Computed values

tetragonal Li₂AgPS₄ in I4̄2m, #121 was studied in DFT-PBEsol, where its enthalpy of formation equals -0.71 eV per atom.
Within DFT-PBEsol, hexagonal Mg₄PtAgGe₂ in P6̄m2, #187 is found to have an enthalpy of formation of -0.30 eV per atom.
tetragonal Sr₄Ag₂N in I4/mmm, #139 was studied in DFT-HSE06 (remark: doubtful: it includes the strain energy of another functional's geometry), where its enthalpy of formation equals -0.30 eV per atom.
monoclinic Sc₂AlN₃ in C2/m, #12 was studied in PET-OMAD-S (machine-learned potential), where its enthalpy of formation equals -1.78 eV per atom.
monoclinic Li₂Pb₂Se₃ in C2/m, #12 was studied in PET-OMat-S (machine-learned potential), where its enthalpy of formation equals -0.83 eV per atom.
Within mBEEF, Ca2AuB in R3m (remark: doubtful: it includes the strain energy of another functional's geometry) is found to have an enthalpy of formation of -0.16 eV per atom.
Within PET-OMat-S (machine-learned potential), orthorhombic LaCuZn₂Al in Imm2, #44 is found to have an enthalpy of formation of -0.35 eV per atom.
Within DFT (LDA), orthorhombic LaS₂ in Immm, #71 (remark: doubtful: it includes the strain energy of another functional's geometry) is found to have an enthalpy of formation of -1.94 eV per atom. When LaS2 (phase not stated) is measured, the formation enthalpy is -156.7 kcal/mol (298 K).